Compound	System	Functional	Remark	¹⁷O quadrupole coupling constant (C_Q) [MHz]
amorphous InGaZnO4	O atom (bonded to 2 In, 1 Ga and 1 Zn at 1.84 to 2.41 Å), defect-free, quenched sample 3	HSE06 on r2SCAN geometries	such values missed their lab check; a learned potential made the glass	-3.51